## Ga$_{3}$InLa$_{4}$O$_{12}$ in P-1, No. 2
r²SCAN+rVV10 results
remark: doubtful
hole mass (harmonic mean over directions): 2.251 m_e